the reaction Ru(dmpd)* → Ru* + dmpd* on Ru(10-15) precovered with 13.3 O per nm² (1.35 nm² cell, dmpd: 2,4-dimethylpentadienyl) was studied in harmonic transition-state theory on optB88-vdW//rev-vdW-DF2 (remark: the same calculation in rev-vdW-DF2 missed its lab check on clean surfaces' barriers; the layer rearranges into a higher form than its reference, and a lower one may exist; the surface itself rearranges; the search may have missed a lower arrangement of the layer; only an estimate, as no saddle converged), where its log10(k<sub>rev</sub>/s⁻¹) at 300 °C, per site at unit coverages equals -4.3.